DFT results

P21/c Hf0.5Zr0.5O2 with 3.12% of the cations replaced by Zn, charge-balanced by O vacancies at 1.56% site concentration, epitaxial constraint: polar phase (001), biaxial strain -2%, orientation of lowest energy for this phase, 1 SQS, Zr16Hf15ZnO63 by PBEsol (remark: not checked against measurements) → εr^S (static, mean) 18.4, strain-clamped static relative permittivity normal to the film, longest cell axis out of plane and unique twofold axis in plane 15.9, mean high-frequency relative permittivity 5.13, lowest eigenvalue of the clamped static dielectric tensor 15.5, ε2^S (static, ε1^S ≤ ε2^S ≤ ε3^S, principal values) 19.4, largest principal static εr at constant strain 20.3
defective α-AlF3(01-12) surface with one AlF3 added as an ad-unit, reaction Al* + 3 F* + 3 Ga(NMe2)3(g) → Al(NMe2)3(g) + 3 GaF(NMe2)2(g) at the added Al atom (originally bonded to 5 F), cell area 1.92 nm² by rev-vdW-DF2//r2SCAN+rVV10 (remark: r2SCAN+rVV10 missed its lab check on which materials etch) → energy of the overall reaction per atom removed 3.80 eV
Σ65 (11 3 0)[001] symmetric tilt grain boundary in bcc Mo by r2SCAN + Landauer transport (remark: this method missed its lab check) → resistance-area product 0.604 fΩ m², electron reflection coefficient R (mean) 42.6 %, ballistic Landauer conductance per unit area 0.7058 ×10¹⁵ S/m²
amorphous HfO2 with 6.7 OH/nm², reaction [C2H3O2]* + Hf(OtBu)4 → OtBu* + [C2H3O2]Hf(OtBu)3* (Hf(OtBu)4 = tetrakis(tert-butoxo)hafnium) at a full inhibitor layer of acetic acid (bound by AcOH + OH* → C2H3O2* + H2O; 6.7 per nm²), less one molecule per cell,, in-plane cell area 1.19 nm², pressure of the gas 10 Pa by transition-state theory on HSE06-D3(BJ)//r2SCAN+rVV10 (remark: not checked against measurements; crowded by its periodic images; from a constrained structure, not a true saddle; one patch of a glass that a learned potential made; other bonds change too; the product can fall back, so it assumes a further step that takes 1 s; with estimated vibrations) → log10 of the net rate per site in s⁻¹ at 150 °C, ignoring competing reactions -17.0, log10 of the net rate per site in s⁻¹ at 250 °C, ignoring competing reactions -14.8, log10 of the net rate per site in s⁻¹ at 350 °C, ignoring competing reactions -13.9
dissociation of adsorbed CH2OH into HCHO* and H* on Al-terminated θ-CuAl2(001) by rev-vdW-DF2 (remark: this method missed its lab check) → reaction barrier measured from the adsorbed reactant 0.46 eV
bare Ru(0001), F atom (bonded to C; F-C 1.34 Å; one of 3 alike) of intact adsorbed hexafluoroacetylacetone (enol), coverage 0.99 per nm² by RPBE ΔSCF on r2SCAN+rVV10 geometries (remark: its lab check passed, but had no case like this) → F 1s core-level binding energy (CLBE, Fermi-level reference, aligned to one measured peak) 687.52 eV
clean W(110) surface, C atom (in C4H10AlO; bonded to 3 H and C; one of 2 alike) of reacted AlMe2(OiPr) (split into C4H10AlO (on W) and CH3 (on W)), at a coverage of 0.88/nm² by PBEsol ΔSCF on r2SCAN+rVV10 geometries (remark: its lab check passed, but had no case like this; other products may be lower) → C 1s core-level binding energy (CLBE, Fermi-level reference, aligned to one measured peak) 284.75 eV
D019 Al3Y(0001) under a thin melt-quenched TiN layer, 44 atoms/nm² layer, averaged over 2 samples, 137 Å² surface cell by r2SCAN (remark: not checked against measurements; a learned potential made the layer; so thin a layer can crystallize, which makes the result depend on the cell) → share of surface-reflected electrons that conserve k∥ 0.47, fraction of electrons reflected into a different band 0.42
AlN(0001), with NH2 on three in four of the top Al atoms and NH3 on the rest, bis(dimethylamino)dimethylsilane adsorbed, 1.00 nm² cell by transition-state theory on optB88-vdW//r2SCAN+rVV10 (remark: not checked against measurements; the polar slab has an unscreened field) → Arrhenius E_des for intact molecular desorption at 250 °C 0.65 eV, decadic logarithm of the molecular desorption rate constant in s⁻¹ at 150 °C 9.9, decadic logarithm of the molecular desorption rate constant in s⁻¹ at 250 °C 11.4, decadic logarithm of the molecular desorption rate constant in s⁻¹ at 350 °C 12.4, decadic logarithm of the molecular desorption rate constant in s⁻¹ at 450 °C 13.1
imidazole adsorbed on Si(100)-(2×1), with one H on each dimer atom, coverage 0.85 per nm², intact by r2SCAN+rVV10 (remark: not checked against measurements) → Ead (negative values indicate attraction to the surface) -0.30 eV
amorphous Al2O3 sandwiched between two Mo(110) electrodes, O atom (bonded to 2 Al at 1.75 to 1.81 Å and 2 Mo at 2.26 to 2.46 Å; 1.9 Å into the amorphous Al2O3 from the electrode's outer plane) in a stack by PBEsol ΔSCF on r2SCAN geometries (remark: atoms' shifts narrowly missed their lab check; one small model of the interface; the stack has a lower, rebuilt form; the oxide's binding energies are probably too high) → O 1s core-electron binding energy (CEBE) from the Fermi level, with one-line calibration to experiment 531.41 eV
Cl on O's site in amorphous InGaZnO4, mean over sites, Fermi level at the conduction band minimum, against ½Cl2 and ½O2 by HSE06 (relaxed in HSE06) (remark: a learned potential made the glass; not checked against measurements) → defect formation energy E^f[X^q] for q = +1 1.87 eV
amorphous Al2O3 with 7.2 OH/nm², full inhibitor layer of CF3COOH (bound by CF3COOH + OH* → C2O2F3* + H2O), lateral cell area 1.11 nm², 3.6 molecules per square nanometre by r2SCAN+rVV10 (remark: this method missed its lab check on layers' densities and losses; one patch of a glass that a learned potential made; the slab has a lower form) → average reaction energy per molecule -0.65 eV, adsorption reaction energy of the weakest-bound molecule in the layer (negative = exothermic) -0.28 eV
amorphous Si3N4 with 4.3 NH2 and 4.3 NH per nm², reaction N-H* + Hf(NEtMe)4 → N-Hf(NEtMe)3* + HNEtMe (Hf(NEtMe)4 = tetrakis(ethylmethylamido)hafnium) at a full inhibitor layer of acetic acid (bound by AcOH + NH2* → C2H3O2* + NH3; 4.3 per nm²), 1.16 nm² cell, gas at 10 Pa by transition-state theory on ωB97M-V//r2SCAN+rVV10 (remark: not checked against measurements; crowded by its periodic images; its edge-sharing tetrahedra may be unusually reactive; one patch of a glass that a learned potential made; the slab has a lower form; with estimated vibrations) → log10 of the net rate per site in s⁻¹ at 150 °C, ignoring competing reactions -16.9, log10 of the net rate per site in s⁻¹ at 250 °C, ignoring competing reactions -15.0, log10 of the net rate per site in s⁻¹ at 350 °C, ignoring competing reactions -13.7
SrAuCd (Pnma), DFT-r2SCAN optimised structure, b0 < a0 < c0 by PBEsol → vF (Fermi-surface average) 5.97 ×10⁵ m/s
amorphous MgSiO3 with one added Ru atom, charge +3, Fermi level at the gap centre, ⟨lowest-energy site⟩ averaged over the simulation cells by r2SCAN (remark: not checked against measurements; a learned potential made the glass) → E_sol (ref. bulk Ru) 5.14 eV, solution energy referenced to the isolated Ru atom -1.14 eV
gas-phase reaction NbF5 + N2H4 → Nb(NH2NH)F4 + HF by ωB97X-D3(BJ) → Nb–F interatomic distance for the bond that reacts in the first reactant 1.87 Å, MBO(Nb–F) for the reacting bond in the first reactant 0.93, Hirshfeld charge q_Nb in reactant 1 1.16 e, R_H–N (reacting bond in reactant 2) 1.02 Å, second-reactant Mayer bond order for the H–N bond that undergoes reaction 0.99
amorphous In-Ga-Zn oxide (In:Ga:Zn = 10:1:1), O vacancy (charge +1; the missing O was bonded to 3 In; nearest metals In at 2.0 Å, In at 2.2 Å, In at 2.3 Å, In at 3.1 Å and In at 3.6 Å) by HSE06 (remark: not checked against measurements; a learned potential made the glass; it may ionize in a larger cell) → energy with respect to the mean of the two adjacent charge states (positive means this state is never stable) 0.62 eV
initially unpassivated copper (111) surface with fluorine adsorbed to an areal density of 9.1 atoms/nm², cell area 0.66 nm² by r2SCAN+rVV10 → broken backbonds per supercell 0.0
tetragonal GeO2, tin-on-germanium substitution, charge q = 0, n_def = 1×10²⁰ cm⁻³ by PBEsol (partly with r2SCAN force constants) + T-matrix and Boltzmann transport (remark: the same calculation in r2SCAN missed its lab check) → average inverse phonon lifetime due to defects at 1.5 THz 0.23 ns⁻¹, average inverse phonon lifetime due to defects at 2 THz 0.79 ns⁻¹, average inverse phonon lifetime due to defects at 3 THz 11 ns⁻¹, average inverse phonon lifetime due to defects at 4 THz 72 ns⁻¹, average inverse phonon lifetime due to defects at 6 THz 37 ns⁻¹, average inverse phonon lifetime due to defects at 8 THz 58 ns⁻¹
Si-doped tetragonal HfO2 (P42/nmc) with 6.25% of the cation sites substituted, epitaxial constraint: polar phase (001), biaxial strain -1%, orientation of lowest energy for this phase, 1 SQS, Hf30Si2O64 by HSE06 on r2SCAN+rVV10 geometries (remark: not checked against measurements; the tetragonal cell is distorted, and is tetragonal only on average) → calculated band gap (counting any defect levels) 6.15 eV
wurtzite Ga0.75Sc0.25N doped with 2.08% In on the cation sites, 0 GPa, Ga35Sc12InN48 quasirandom supercell, single configuration, one polar domain by LDA (remark: not checked against measurements) → stress-form piezoelectric constant (e33) 1.57 C/m², stress-form piezoelectric constant (e31) -0.55 C/m², stress-form piezoelectric constant (e15) -0.30 C/m², effective thin-film piezoelectric coefficient e31,f -1.28 C/m²
polar orthorhombic ZrO2, rhenium-on-zirconium substitution by r2SCAN with HSE06 band edges → ZPL position for hole capture by a center of charge 0 3.11 eV, reorganisation energy λ for hole capture by a centre of charge 0 1.17 eV, average vibrational quantum for hole capture by a center of charge 0 59 meV, lower-bound Huang-Rhys factor for capture of a hole by the defect with charge 0 19.9, classical hole capture barrier from the configuration coordinate diagram (initial charge 0) 0.80 eV, FWHM at room temperature of the luminescence from hole capture by a centre of charge 0 0.69 eV
gaseous In(iPr)2, name: diisopropylindium by ωB97M-V//ωB97X-D3(BJ) → energy change on structural relaxation of the cation after vertical ionization -0.90 eV, change in anion energy upon geometry optimization from the neutral structure -0.39 eV
CsCl-type RuAl(110)/3.2 N atoms per nm²/CsCl-type RuAl(110) junction, bottom-up layer sequence, 0° between close-packed rows by r2SCAN (remark: an idealized interface; a lower structure may exist) → σ_Bader(N) -5.6 e/nm²
α-cristobalite SiO2(101) with 4.9 F per nm², etch step (*O)2SiF2 + CHF3(g) → (*O)SiF3 + *OCHF2 (CHF3 breaking the Si-O back bond; once the site has reacted with 1 HF), 1.63 nm² cell by r2SCAN+rVV10 (remark: this method missed its lab check on barriers) → activation energy from the adsorbed state 2.66 eV, ΔETS vs. isolated reactants 2.37 eV, backward activation energy Ea,b 2.35 eV, ΔE‡_overall (maximum of Ej − Ei with state j after state i) 2.66 eV
single gas-phase pair of neutral Cr atoms, lowest-lying state found, central collision (b = 0), energy in the centre-of-mass frame by scalar-relativistic MP2 (remark: not checked against measurements; far from CCSD(T), as second order isn't enough) → minimum interatomic separation R_min in a collision at 3 eV 1.530 Å, minimum interatomic separation R_min in a collision at 30 eV 1.039 Å
Y6Pt13Al4 (Im-3m), geometry optimized at the r²SCAN level by PBEsol → resistivity–mean free path product, constant-λ approximation 29.7 ×10⁻¹⁶ Ω m²
HfSiO4 (I41/amd), vacant hafnium site, charge +1, spin 1/2, about C1 symmetry, nucleus: O with 1 Si at 1.63 Å and 2 Hf at 2.12 to 2.33 Å, 2.68 Å from the atom with the most spin by PBEsol on HSE06 geometries (remark: the state is in doubt) → ¹⁷O Fermi contact term -5.87 MHz, A_dip(¹⁷O) (A∥ = A_iso + 2A_dip) -9.38 MHz, nuclear quadrupole coupling constant of ¹⁷O 2.59 MHz, Voronoi spin population of the atom 0.057 electrons
gas-phase dissociation Si(SiMe3)F2⁺ → Si(SiMe3)F + F⁺ by ωB97M-V//ωB97X-D3(BJ) (remark: not checked against measurements) → energy of dissociation at 0 K 16.31 eV
gas-phase reaction TeH(NiPr2) → Te + HNiPr2 by CCSD(T)//PBE0-D3(BJ) (remark: not checked against measurements; the products need a change of spin) → one-step activation enthalpy at 298 K 127.1 kJ/mol
clean (010) face of orthorhombic NiSi (Pnma, shortest axis b), C atom (bonded to H, N and 2 C; one of 2 alike) of intact adsorbed SiH3(NiPr2), at a coverage of 0.89/nm² by RPBE ΔSCF on r2SCAN+rVV10 geometries (remark: its lab check passed, but had no case like this; the thin slab distorts; the surface is metastable, as it has a lower form) → C 1s core-level binding energy (CLBE, Fermi-level reference, aligned to one measured peak) 286.19 eV